{"compound": "orthorhombic dinickel germanide", "method": "r2SCAN", "transport spin polarisation Pt (negative for minority spin) [%]": 0.00, "lowest Drude plasma frequency in any crystal direction [eV]": 3.96, "maximum plasma frequency over all directions [eV]": 4.28, "product of bulk resistivity and electron mean free path [10⁻¹⁶ Ω m²]": 12.2, "ρ0λ along the optimal transport axis [10⁻¹⁶ Ω m²]": 11.2, "ρλ figure of merit along the least favorable axis [10⁻¹⁶ Ω m²]": 13.9}
{"compound": "Li3AgGe (lithium silver germanide)", "space_group": "Cmcm", "method": "r2SCAN+rVV10", "transport spin polarisation Pt (negative for minority spin) [%]": 0.00, "r.m.s. velocity on the Fermi surface [10⁵ m/s]": 6.88, "lowest Drude plasma frequency in any crystal direction [eV]": 3.57, "product of bulk resistivity and electron mean free path [10⁻¹⁶ Ω m²]": 15.1, "ρ0λ along the optimal transport axis [10⁻¹⁶ Ω m²]": 10.8, "ρλ figure of merit along the least favorable axis [10⁻¹⁶ Ω m²]": 25.0}